Simulation summary

| formula | symmetry | functional | isotropic aggregate V_P [km s⁻¹] | isotropic aggregate V_S [km s⁻¹] | Debye temperature from elastic constants [K] |
|---|---|---|---|---|---|
| CoAlO4 | Cmmm | DFT (PBEsol) | 8.706 | 4.693 | 754.3 |
| Ba3Hf3AsP5 | Cm | DFT (PBEsol) | 4.459 | 2.553 | 293.4 |
| InGaAl3As3Sb2 | C222 | PET-OMat-S+D3(BJ) (machine-learned potential) | 4.668 | 2.583 | 287.8 |
| TaNbWMo | F-43m | PET-MAD-S 1.6 (machine-learned potential) | 4.281 | 2.169 | 282.2 |
| Sn3Si2CGe4 | C2 | PET-MAD-S 1.6 (machine-learned potential) | 5.044 | 2.948 | 345.8 |
| BaS | F-43m | BEEF-vdW | 3.183 | 1.129 | 107.9 |
| Sr6AlInO2 | Fm-3m | vdW-DF-cx | 4.232 | 2.433 | 267.6 |
| Sc5GeSe2S3 | C2/m | DFT (PBEsol) | 6.017 | 3.595 | 437.1 |
| Rh2Ir5Pt | C222 | DFT (PBEsol) | 5.593 | 3.210 | 440.4 |
| CoAg3Cu2 | C2/m | DFT (PBEsol) | 4.351 | 1.921 | 268.3 |
| Mg6GeO8 | Fm-3m | DFT (PBEsol) | 8.597 | 5.234 | 802.2 |
| Ga4P2SbAs | Pm | MACE-MPA-0 (machine-learned potential) | 4.978 | 2.778 | 320.5 |
| potassium hydride | Fm-3m | r2SCAN+D3(BJ) | 4.520 | 2.772 | 326.1 |
| B20 PtAl | - | PET-OMat-S (machine-learned potential) | 4.758 | 2.438 | 330.9 |
| MgTiAuAg | F-43m | MACE-MPA-0 (machine-learned potential) | 4.029 | 2.050 | 263.5 |
| NbW2Rh3Al6 | Cmmm | DFT (PBEsol) | 5.709 | 2.924 | 401.1 |